DFT results

DFT-r2SCAN predicts that LiIn2P2 (R-3m) has a density of 4.31 g/cm^3, a ΔE vs. competing phases of 24 meV/atom and a crystal binding energy relative to isolated atoms of 3.09 eV atom⁻¹.